DFT results

r2SCAN+rVV10 run on clean NiSi(010) (Pnma setting, b the shortest axis), surface Ni atom (bonded to 4 Si, and to 2 Si of the adsorbate; 0.2 Å above the adsorbate-free surface's top heavy atom) beside reacted Si2H6 (split into H4Si2 (on Ni) and 2 × H (on Si)), adsorbed at an areal density of 0.89/nm² (remark: the thin slab distorts; the surface is metastable, as it has a lower form; other products may be lower) finished: minimum Ni–Si bond length = 2.26 Å, longest Ni–Si bond length = 2.43 Å, distance from Ni to the nearest Si atom of the adsorbate = 2.26 Å, d_max(Ni–Si) to the adsorbate = 2.27 Å